Simulation summary

1. Sc2MgMn in P4/mmm, tetragonal: r2SCAN width of hyperbolic range 0.00 eV, mean interband ε2 from 800 to 2500 nm 28
2. Hf6RuAs2 in P-62m, hexagonal: r2SCAN width of hyperbolic range 0.00 eV, mean interband ε2 from 800 to 2500 nm 36
3. Y3Pt3Ga8 in C2/m, monoclinic: r2SCAN width of hyperbolic range 0.00 eV, mean interband ε2 from 800 to 2500 nm 40
4. Hf6AuSn2 in P-62m, hexagonal: r2SCAN width of hyperbolic range 0.00 eV, mean interband ε2 from 800 to 2500 nm 26
5. Mg6Pd2Cu in P-3m1, trigonal: r2SCAN width of hyperbolic range 0.00 eV, mean interband ε2 from 800 to 2500 nm 20
6. CuInGa in P4/nmm, tetragonal: r2SCAN width of hyperbolic range 0.00 eV, mean interband ε2 from 800 to 2500 nm 35
7. Mg8Pt2Au in Immm, orthorhombic: r2SCAN width of hyperbolic range 0.00 eV, mean interband ε2 from 800 to 2500 nm 45
8. YMgCu2 in Amm2: r2SCAN width of hyperbolic range 0.00 eV, mean interband ε2 from 800 to 2500 nm 37
9. Y2Mg3In4 in Cmce, orthorhombic: r2SCAN width of hyperbolic range 0.00 eV, mean interband ε2 from 800 to 2500 nm 44
10. Pt3Zn7 in C2/m: r2SCAN width of hyperbolic range 0.00 eV, mean interband ε2 from 800 to 2500 nm 35
11. La2CuS4 in P21/m, monoclinic: r2SCAN width of hyperbolic range 1.23 eV, mean interband ε2 from 800 to 2500 nm 0.38
12. KTl2IrBr8 in P2/m, monoclinic: r2SCAN+rVV10 width of hyperbolic range 0.08 eV, mean interband ε2 from 800 to 2500 nm 1.9
13. ScWB4 in P6/mmm, hexagonal: r2SCAN width of hyperbolic range 0.00 eV, mean interband ε2 from 800 to 2500 nm 23
14. LaPt4Cu in P-6m2, hexagonal: r2SCAN width of hyperbolic range 0.00 eV, mean interband ε2 from 800 to 2500 nm 42
15. MgSn in R-3m: r2SCAN width of hyperbolic range 0.81 eV, mean interband ε2 from 800 to 2500 nm 6.6
16. BaNi2In in Pmma, orthorhombic: r2SCAN width of hyperbolic range 0.00 eV, mean interband ε2 from 800 to 2500 nm 30
17. Ti8Si in I4/mmm: r2SCAN width of hyperbolic range 0.00 eV, mean interband ε2 from 800 to 2500 nm 52
18. CaNiSi in P21/c: r2SCAN width of hyperbolic range 0.00 eV, mean interband ε2 from 800 to 2500 nm 33
19. YAu2Zn4 in P42/mnm, tetragonal: r2SCAN width of hyperbolic range 0.00 eV, mean interband ε2 from 800 to 2500 nm 49
20. Ca2CuAu3Zn4 in P-4m2, tetragonal: r2SCAN width of hyperbolic range 0.00 eV, mean interband ε2 from 800 to 2500 nm 47
21. LaRhPt2 in R-3m, rhombohedral: r2SCAN width of hyperbolic range 0.00 eV, mean interband ε2 from 800 to 2500 nm 48
22. Mg2Pt3Si2 in R3m, rhombohedral: r2SCAN width of hyperbolic range 0.00 eV, mean interband ε2 from 800 to 2500 nm 31
23. Pd3Cd2In2 in R-3m: r2SCAN width of hyperbolic range 0.00 eV, mean interband ε2 from 800 to 2500 nm 41
24. Ti2PtN in R-3m: r2SCAN width of hyperbolic range 0.00 eV, mean interband ε2 from 800 to 2500 nm 46
25. Nd2Zn5Sn in Cmcm: r2SCAN width of hyperbolic range 0.00 eV, mean interband ε2 from 800 to 2500 nm 36
26. La4Pd3Cu in Pmm2, orthorhombic: r2SCAN width of hyperbolic range 0.00 eV, mean interband ε2 from 800 to 2500 nm 26
27. Zr6Sb2P in P-62m, hexagonal: r2SCAN width of hyperbolic range 0.00 eV, mean interband ε2 from 800 to 2500 nm 34
28. LaSiF in Cmcm, orthorhombic: r2SCAN width of hyperbolic range 0.28 eV, mean interband ε2 from 800 to 2500 nm 7.2
29. LaAgAl in Imm2, orthorhombic: r2SCAN width of hyperbolic range 0.00 eV, mean interband ε2 from 800 to 2500 nm 38
30. Cu4Au3Zn4 in Immm: r2SCAN width of hyperbolic range 0.00 eV, mean interband ε2 from 800 to 2500 nm 31
31. Fe7Ir in I4/mmm, tetragonal: r2SCAN width of hyperbolic range 0.00 eV, mean interband ε2 from 800 to 2500 nm 46
32. Y2NiZn3 in Pmm2, orthorhombic: r2SCAN width of hyperbolic range 0.00 eV, mean interband ε2 from 800 to 2500 nm 43